First-principles data

dissociation of adsorbed H$_2$ into 2 H adatoms on Mo(321) with (CH$_3$)$_3$CN preadsorbed at 3.0 nm⁻², 1.67 nm² of surface per periodic cell / optB88-vdW//rev-vdW-DF2 (remark: the same calculation in rev-vdW-DF2 missed its lab check on clean surfaces' barriers; the layer has a lower arrangement that the search missed; the layer rearranges into a higher form than its reference, and a lower one may exist; the search may have missed a lower arrangement of the layer) / reverse activation barrier from the separately adsorbed products 1.55 eV / energy of the transition state relative to the gas-phase reactant -0.14 eV
a-In–Ga–Zn–O with cation ratio In:Ga:Zn = 3:2:1, O atom (bonded to 4 In; 2.63 Å from the defect) at an O vacancy holding two H (charge 0; as two H on metals; the missing O was bonded to 3 In and 1 Ga; nearest metals In at 2.1 Å, Ga at 2.2 Å, In at 2.4 Å, In at 2.4 Å and Ga at 3.7 Å) / r²SCAN (remark: not checked against measurements; a learned potential made the glass; with the core hole its sign may differ) / initial-state O 1s binding-energy shift (relative to its element's mean in the defect-free film) -0.23 eV / initial-state O 1s binding-energy shift (relative to the same atom without the defect) -0.17 eV
β-Ga$_2$O$_3$ (010) surface without adsorbates, C atom (bonded to 3 H and C; C-C 1.52 Å) of intact adsorbed acetylacetone (enol), adsorbed at a surface density of 0.73 × 10¹⁴ per cm² / r²SCAN+rVV10 (remark: the surface is metastable, as it has a lower form; at best metastable, as a reacted form is lower; a bond of the surface opens) / shortest bond length C-H 1.09 Å / longest bond length C-H 1.10 Å / height above the adsorbate-free surface's top heavy atom 2.3 Å
hexagonal boron nitride, H–C complex ($\mathrm{H_{i}}$–$\mathrm{C_{B}}$), at the measured lattice, charge 0, atom: C with 1 H at 1.09 Å and 3 N at 1.48 Å, part of the defect / PBEsol ΔSCF on r²SCAN geometries (remark: such values missed their lab check) / core-level C 1s binding-energy shift (relative to C on N's site at charge -1) 7.63 eV
α-cristobalite SiO2(101) with 4.9 single silanols per nm², band of the O-H stretch of OH bonded to Sn (3 modes per cell) at the reacting site before the step Sn-O-H* + HfCl4 → Sn-O-HfCl3* + HCl (earlier: SnCl4 binds at O-H and loses Cl as HCl, then H2O replaces the grafted group's Cl with OH, releasing HCl (three times)), 1.6 nm² cell / r²SCAN+rVV10 (remark: such values missed their lab check in r2SCAN+rVV10) / harmonic wavenumber (intensity-weighted mean) 3785 cm-1 / anharmonic wavenumber (Morse estimate) 3600 cm-1 / harmonic wavenumber with D in place of H 2755 cm-1
the gas-phase ligand exchange IrCl(CO)3 + SiH2Cl2 → IrH(CO)3 + SiHCl3 / PW6B95-D3(BJ)//ωB97X-D3(BJ) (remark: not checked against measurements) / transition-state enthalpy at 298 K (relative to the separated reactants, singlet path, step 2 of 2) 32.9 kJ/mol
product complex of the gas-phase silylation Ta((CH3)3CN)(N(CH3)2)3 + SiH2Cl2 → Ta((CH3)3CN)(N(CH3)2)2(SiHCl2) + HN(CH3)2, singlet state / ωB97X-D3(BJ) / Ta-N distance (bond that the reaction breaks) 2.36 Å / Ta-N Mayer bond order (bond that the reaction breaks) 0.39 / H-Si distance (bond that the reaction breaks) 2.85 Å / H-Si Mayer bond order (bond that the reaction breaks) 0.00 / Ta-Si distance (bond that the reaction forms) 2.62 Å / Ta-Si Mayer bond order (bond that the reaction forms) 0.88
SiHCl$_2$ adsorbed on a silicon-terminated TaSi$_2$(10$\bar{1}$2) slab precovered with 15.7 fluorine atoms per nm², 1.53 nm² of surface per periodic cell / rev-vdW-DF2 (remark: the surface itself rearranges; the layer rearranges into a lower form than its reference; the layer has a lower arrangement that the search missed; the search may have missed a lower arrangement of the layer; may include a further rebuilding of the surface) / net Bader charge on the adsorbate 0.13 e / work function change on adsorption -0.02 eV / highest harmonic wavenumber of the adsorbate 2169 cm-1
α-Ga$_2$O$_3$ (R-3c) doped with Ce on 6.25% of the Ga sites (2.6×10²¹ cm⁻³), non-SOC calculation, ordered array of neutral impurities, host at its undoped r2SCAN lattice constants / r²SCAN (remark: not checked against measurements; one dopant per cell can't show mixed charge states; dopant states pin the Fermi level, so the carrier count is an estimate) / number of free electrons per dopant 0.09
wurtzite GaN (P63mc), Cd on Ga's site next to a vacancy of N, charge +1, spin 1/2, about Cs symmetry, nucleus: Ga with 4 N at 1.93 to 1.98 Å, 5.45 Å from the atom with the most spin, mean of 2 alike / PBEsol on HSE06 geometries (remark: this charge is never the stable one; rough, as it's sensitive to the k-mesh; the isotropic part lacks core polarization) / isotropic ⁶⁹Ga hyperfine coupling a 24.2 MHz / axial ⁶⁹Ga hyperfine coupling b (A∥ = a + 2b) 1.89 MHz
the reaction Ru(C6H6)(chd)* → Ru(cyclo[CCHCHCHCHCH])(chd)* + H* on Ru(10-15) precovered with 11.8 H per nm², 1.69 nm² cell, chd: 1,3-cyclohexadiene / optB88-vdW//rev-vdW-DF2 (remark: the same calculation in rev-vdW-DF2 missed its lab check on clean surfaces' barriers) / energy of the transition state relative to the gas-phase reactant -1.50 eV / energy of the transition state less that on the clean surface, both relative to the gas 2.01 eV
intermediate complex in the ligand exchange CoCl$_2$ + SiH$_2$Cl$_2$ → CoHCl + SiHCl$_3$ in the gas phase, quartet, with both the old and the new bonds, off the path / r²SCAN-D4//ωB97X-D3(BJ) (remark: not checked against measurements) / enthalpy at 298 K relative to the separated reactants 23.3 kJ/mol
Σ5 (310) symmetric tilt grain boundary about the [001] axis in L12 Al$_3$Sc, with Zn substituting for Al, with 0.95 solute atoms per square nanometre / r²SCAN / shortest Zn-Al distance 2.61 Å / shortest Zn-Sc distance 3.01 Å / expansion normal to the boundary, relative to the clean one -0.02 Å
Ni(tmeda)Cl2 adsorbed on Ni/Si-terminated NiSi(111) precovered with 5.2 CH3 per nm², 1.54 nm² cell, tmeda: tetramethylethylenediamine / optB88-vdW//rev-vdW-DF2 (remark: the same calculation in rev-vdW-DF2 missed its lab check on clean surfaces; it may split as it lands; it binds differently on the clean surface) / change in adsorption energy from the clean surface (positive if weaker) 1.53 eV
Ru self-diffusion along the coincidence interface of Ru(0001) with Ti-terminated TiN(111), matched at 16:13 surface cells, rotated by 13.9°, TiN strained by 0.3% and 0.3% / RPBE (remark: the same calculation in r2SCAN missed its lab check; an idealized interface) / migration barrier of the Ru vacancy (along [2-1-10]) 2.12 eV / migration barrier of the Ru vacancy (along [01-10]) 2.12 eV / migration barrier of the Ru self-interstitial (along [2-1-10]) 1.18 eV / migration barrier of the Ru self-interstitial (along [01-10]) 1.18 eV
H:Si(100)-2×1 with both atoms of every dimer singly terminated, reaction Si-H* + Ge(OEt)4 → Si-Ge(OEt)3* + EtOH (ligand exchange on a hydrogen-ended surface), calculated in a cell of 1.18 square nanometers / transition-state theory on r²SCAN+rVV10 (remark: not checked against measurements; crowded by its periodic images) / log10 of the rate constant of crossing the barrier in s⁻¹ (from the adsorbed state, 100 °C) -6.6 / log10 of the rate constant of crossing the barrier in s⁻¹ (from the adsorbed state, 200 °C) -2.5 / log10 of the rate constant of crossing the barrier in s⁻¹ (from the adsorbed state, 300 °C) 0.2 / log10 of the rate constant of crossing the barrier in s⁻¹ (from the adsorbed state, 400 °C) 2.1
the reaction SiCl4* → SiCl3* + Cl* on Si-terminated tetragonal WSi2(112) precovered with 6.4 Br per nm², 1.24 nm² cell / rev-vdW-DF2 (remark: this method missed its lab check on clean surfaces' barriers; the layer has a lower arrangement that the search missed; the surface itself rearranges; counts from the reactant's rearranged layer; the top may be too high, as its layer is in a higher form than the reactant's; the clean surface's value is doubtful; it binds differently on the clean surface) / energy of the transition state less that on the clean surface, both relative to the gas 1.51 eV
amorphous Ga-Zn oxide (Ga:Zn = 1:1), O atom (bonded to 1 Ga and 3 Zn at 1.90 to 2.12 Å), defect-free, quenched sample 8 / r²SCAN with semicore states (remark: such values missed their lab check; a learned potential made the glass) / quadrupole coupling C_Q of ¹⁷O -1.46 MHz
HZO (Pc, monoclinic), W–Sr complex ($\mathrm{W_{Hf}}$–$\mathrm{Sr_{Hf}}$), ordered alloy, lowest-energy configuration for each charge state / r²SCAN (remark: not checked against measurements) / relaxation volume (charge 0) 9.6 Å³ / slope of the formation energy with tensile biaxial strain in the (001) plane (charge 0) -176 meV/% / slope of the formation energy with tensile strain under uniaxial stress along [100] (charge 0) -56 meV/%
bixbyite indium(III) oxide (Ia$\bar{3}$, cubic), Te dopant on an O site, global-minimum configuration found for each charge state / r²SCAN (remark: not checked against measurements) / lowest principal value of the elastic dipole (positive if it expands the crystal) (charge 0) 22.3 eV / middle principal value of the elastic dipole (positive if it expands the crystal) (charge 0) 25.4 eV / highest principal value of the elastic dipole (positive if it expands the crystal) (charge 0) 35.9 eV
a-GaZnO (Ga:Zn = 5:1), Ga atom (with a share of the trapped electrons; neighbours O at 1.85, 1.88 and 1.90 Å; nearest metal Ga at 2.45 Å; 1.61 Å from the defect) at an O vacancy (charge 0; the missing O was bonded to 2 Ga and 1 Zn; nearest metals Ga at 1.6 Å, Ga at 1.6 Å, Zn at 2.3 Å, Ga at 2.9 Å and Ga at 3.2 Å) / r²SCAN (remark: such values missed their lab check; a learned potential made the glass) / quadrupole coupling C_Q of ⁷¹Ga -19.7 MHz / field-gradient asymmetry η 0.59
CHOH adsorbed on Rh(211) precovered with 5.6 Cl per nm², 1.07 nm² cell / optB88-vdW//rev-vdW-DF2 (remark: the same calculation in rev-vdW-DF2 missed its lab check on clean surfaces; an adsorbed state may be short-lived) / change in adsorption energy from the clean surface (positive if weaker) 0.43 eV
polar orthorhombic (Pca21) Hf0.5Zr0.5O2 with Sr on 6.25% of the cation sites and Ta on 12.5% of the cation sites, stress-free, one quasi-random Hf13Zr13Ta4Sr2O64 cell / HSE (remark: not checked against measurements) / mean optical permittivity 4.56
gas-phase protolytic ligand exchange between RuF5 and (CH3)2NNH2 forming Ru(CH3N(CH3)NH)F4 and HF / ωB97M-V//ωB97X-D3(BJ) (remark: this method missed its lab check on transition metals' reaction enthalpies; spin-contaminated; a ground state's spin is unsure) / reaction enthalpy at 298 K -203.2 kJ/mol / Gibbs energy of reaction at 100 °C and 1 bar -194.3 kJ/mol / Gibbs energy of reaction at 200 °C and 1 bar -191.2 kJ/mol / Gibbs energy of reaction at 300 °C and 1 bar -188.2 kJ/mol / Gibbs energy of reaction at 400 °C and 1 bar -185.2 kJ/mol
clean Ag(111), ordered monolayer of the phosphonic acid C4H11O3P (R-PO(OH)2 → RPO3* + H2, R = butyl), coverage 3.47 molecules nm⁻², 1 per surface cell / rev-vdW-DF2 / number of gauche bonds in the tails 0 per cell / mean number of bonds to the surface 6 per molecule / mean bond length from the molecule's O to the surface's Ag 2.36 Å
V_N near the SiO$_2$/Al$_{0.25}$Ga$_{0.75}$N interface on the polar faces of Al$_{0.25}$Ga$_{0.75}$N, 3.9 Å into the Al0.25Ga0.75N from interface 1, the metal face, (0001), of Al0.25Ga0.75N against SiO2, at a site bonded to 2 Al + 2 Ga, Fermi level at the VBM of Al0.25Ga0.75N, against N2 molecules / r²SCAN (remark: one site in one model; not checked against measurements) / formation energy (charge -1) 7.84 eV
a-InGaO (In:Ga = 3:1), O atom (neighbours In at 2.06 Å (which has 5 O), In at 2.14 Å (5 O), In at 2.14 Å (5 O)), defect-free quenched configuration #8, spectral broadening 1 eV, measured ZnO peak used as the energy calibration standard / r²SCAN with half a core hole (remark: such values missed their lab check; a learned potential made the glass) / onset of the O K-edge absorption (where the cross-section reaches 0.25 Mb) 530.90 eV / centroid of the O K-edge absorption (over 528 to 548 eV) 538.51 eV / peak energy of the O K-edge absorption (1st of 5 peaks) 532.7 eV / peak energy of the O K-edge absorption (2nd of 5 peaks) 535.8 eV / peak energy of the O K-edge absorption (3rd of 5 peaks) 538.3 eV / peak energy of the O K-edge absorption (4th of 5 peaks) 543.7 eV
Si-site vacancy with 4 H atoms added, near the interface of SiO$_2$ on (110) Si$_{0.75}$Ge$_{0.25}$ strained to Si, in the Si$_{0.75}$Ge$_{0.25}$, 2.9 Å away from interface 1 / r²SCAN (remark: one site in one model; this method missed its lab check) / Ge-H bond length (charge state 0) 1.520 Å / harmonic Ge-H stretch wavenumber (charge state 0) 2165 cm-1 / anharmonic Ge-H stretch wavenumber (charge state 0) 2095 cm-1 / harmonic Ge-D stretch wavenumber (charge state 0) 1542 cm-1 / anharmonic Ge-D stretch wavenumber (charge state 0) 1506 cm-1
diamond(100)-(2×1), with one H on each dimer atom, after adsorbing 15.8 O per nm², simulation cell with a 1.01 nm² cross-section parallel to the surface / r²SCAN+rVV10 / number of broken back bonds in the cell 0
cubic gallium phosphide, Ta dopant on a Ga site, net magnetization 0 μB (q = +2), 1 μB (q = +1) / DD-r²SCAN (remark: such barriers missed their lab check, and real ones can be far lower) / classical capture barrier from the configuration-coordinate curves (hole capture at charge +1) 0.07 eV / Marcus capture barrier (hole capture at charge +1) 0.07 eV
amorphous In-Zn oxide (In:Zn = 2:1), O atom (of those within 4 Å) whose 1s level changes most at an O vacancy (charge +2) / r²SCAN with half a core hole (remark: such values missed their lab check; a learned potential made the glass; some sites aren't minima in HSE06; some sites include a lasting rearrangement of the glass) / scatter (1σ) of the centroid of the O K-edge absorption (over 35 sites) 0.23 eV / centroid of the O K-edge absorption (over 528 to 548 eV, with 1 eV broadening, calibrated to ZnO's measured peak, mean over the 4 sites where it's bonded to 2 In and 1 Zn) 538.31 eV / centroid of the O K-edge absorption (over 528 to 548 eV, with 1 eV broadening, calibrated to ZnO's measured peak, mean over the 3 sites where it's bonded to 2 In and 2 Zn) 538.45 eV / centroid of the O K-edge absorption (over 528 to 548 eV, with 1 eV broadening, calibrated to ZnO's measured peak, mean over the 4 sites where it's bonded to 3 In) 538.36 eV / centroid of the O K-edge absorption (over 528 to 548 eV, with 1 eV broadening, calibrated to ZnO's measured peak, mean over the 9 sites where it's bonded to 3 In and 1 Zn) 538.25 eV / centroid of the O K-edge absorption (over 528 to 548 eV, with 1 eV broadening, calibrated to ZnO's measured peak, mean over the 12 sites where it's bonded to 4 In) 538.14 eV
gas-phase abstraction Ru(MeCp)2 + Cl → Ru(cyclo[C(CH2)CHCHCHCH])(MeCp) + HCl / ωB97X-D3(BJ) / C-H distance (reacting bond in the first reactant) 1.10 Å / C-H Mayer bond order (reacting bond in the first reactant) 0.96 / Hirshfeld charge on the Ru in the first reactant 0.30 e / Hirshfeld charge on the C at the reaction site in the first reactant -0.11 e